Crystal	Symmetry	Case	Theory	Remark	Result
ordered Sc₄BNSe₁.₅S₀.₅	C2/m	-	BEEF-vdW	-	formation energy per atom -1.36 eV per atom
MgMoF6	P-31c	-	CHGNet 0.3.0 (machine-learned potential)	-	Hill-averaged shear modulus G_H 20.53 GPa; Young's modulus (Voigt–Reuss–Hill average) 48.35 GPa; C11 37.31 GPa; C12 11.53 GPa; C13 18.73 GPa; C33 63.00 GPa
SnPb₄S₃Te₂	R3m	-	r²SCAN+rVV10	doubtful	harmonic average of the effective mass of holes over crystal directions 0.119 m_0
AlRbAsH	P6₃mc	at the lattice parameters of RbAlPH	PET-OMAD-S (machine-learned potential)	-	C44 27.24 GPa; Voigt-Reuss-Hill Poisson ratio ν_VRH 0.271; speed of sound (longitudinal, polycrystalline) 4.702 km/s; transverse wave speed c_T in a polycrystalline solid 2.634 km/s; Debye temperature derived from elastic moduli 315.1 K
Al₂YLaO₆	Imm2	-	rev-vdW-DF2	doubtful	harmonic average of the effective mass of holes over crystal directions 1.038 m_0
Zn₂PbHgTe₄	C2/m	-	PET-OMAD-S (machine-learned potential)	-	formation energy per atom -0.18 eV per atom
La2Au6Zn	P-3m1	-	HISS	-	electronic density of states near the Fermi level (within about 0.2 eV) 0.351 states/eV per atom
Ga2AsBi	I-42d	at 1.5 GPa	PBEsol	-	average volume per atom 26.1 Å³ per atom
TaZrHfS₆	P3m1	pressure: 2 GPa	r²SCAN+D3(BJ)	-	average volume per atom 20.4 Å³ per atom
WAs	Pnma	at the lattice parameters of WP	vdW-DF-cx	-	electronic density of states near the Fermi level (within about 0.2 eV) 0.368 states/eV per atom
Ir₂Pd₃PtFe₂	Pmmm	-	PBEsol	-	average volume per atom 13.8 Å³ per atom
C12H12N2Te2	P-1	at 3 GPa	RS-DDH	-	calculated E_g 2.54 eV
Al₇Ni₃Pt₂Rh₂	P4/mmm	-	MACE-MPA-0 (machine-learned potential)	-	bulk modulus B_0 187 GPa
GeC₂N₄	Pn3̄m	at the lattice parameters of SiC₂N₄	HSE06	-	calculated minimum vertical band gap 5.656 eV
Mg2VO3	Immm	+1% uniaxial strain along [010]	r2SCAN	-	harmonic average of the effective mass of holes over crystal directions 3.232 m_0; maximum spin magnetic moment on a single atom 2.523 μB; ΔE vs. the undeformed cell 0.836 meV atom⁻¹; axial stress under uniaxial loading (tensile positive) 3.114 GPa
Ti3Co5Al2	P4/mmm	+2.4% biaxial strain in the (001) plane, other dimensions held	PBEsol	-	average distance from each atom to its closest neighbor 2.539 angstrom; minimum first-shell coordination distance d_min of Ti 2.527 angstrom; longest Ti–X distance (X = first-shell neighbor) 3.012 angstrom